DFT results

CdK2S4Sn(100) slab (space group C2, #5), 17.7 Å thick layer by r2SCAN meta-GGA => ionization energy 6.01 eV
Th3P4-type Sb4U3, Ta atom occupying a U lattice site, 1/12 substitution by GGA-PBEsol => unit-cell parameter a 8.906 Å, mean dopant–neighbour distance over the 8 closest atoms 2.972 Å, change in average atomic volume -1.487 %
Ba2LiN4Re (space group P21/m, #11), W atom occupying a Re lattice site, 12.5% W doping by WC => cell spin magnetic moment 0.999 μB, maximum atom-resolved spin moment 0.531 μB
Ir4Bi4TeS3 (space group R3) by MS2 (remark: doubtful: it includes the strain energy of another functional's geometry) => formation energy from the elements -0.19 eV per atom
Ag2LaZn(10-10) slab (space group R-3m, #166), 7.9 Å thick layer by r2SCAN meta-GGA (remark: doubtful: the cells may differ in a second way, such as a distortion that only some of them made, so their differences needn't come from the stated change) => work function Φ 3.27 eV
Ag2CoSc3(010) slab (space group Cmmm, #65), 6.8 Å thick layer by HSE06 hybrid DFT => work function Φ 3.33 eV
NiSiTh(110) slab (space group I41md, #109), 4.3 Å thick layer by GGA-PBEsol => ionization energy 3.36 eV
Ge4SiSn3 (space group Amm2, #38), neutral antisite Si on the Ge sublattice (site 2 of 3), 32-atom supercell, referenced to the pure elements by GGA-PBEsol => energy of formation 0.11 eV
Au2BiIn (space group P-6m2, #187) by GGA-PBEsol => density of electronic states g(E) within roughly 0.4 eV on either side of the Fermi level 0.376 states/eV per atom
Ga3InP3Sb(11-20) slab (space group P3m1, #156), 8.1 Å thick layer by r2SCAN meta-GGA => mean nearest-neighbour distance 2.389 Å, z_max − z_min of the slab's atomic positions 7.130 Å, minimum distance between any two atoms 2.286 Å
Ba3BiO (space group R-3m, #166) by MACE-MPA-0 (machine-learned potential) => volume per atom 35.2 Å3/atom
GeIn4La3 (space group I4/mcm, #140), Si atom occupying a Ge lattice site, 1/4 substitution by GGA-PBEsol => density of electronic states g(E) within roughly 0.4 eV on either side of the Fermi level 0.641 states/eV per atom